Simulation summary

O4TiW(100) (Imm2, no. 44), slab thickness = 8.0 Å by DFT-r2SCAN -> E_vac − E_CBM 3.2 eV
Al2CS(11-20) (R3m, no. 160), slab thickness = 6.9 Å by DFT-r2SCAN -> E_vac − E_CBM 3.6 eV
InAlN2 (R3m), (11-20) surface, 10.0 Å film by HSE06@PBE -> E_vac − E_CBM 4.2 eV
Cd2Zn3S5 (R3m), (11-20) surface, 4.0 Å film by rev-vdW-DF2 -> E_vac − E_CBM 3.9 eV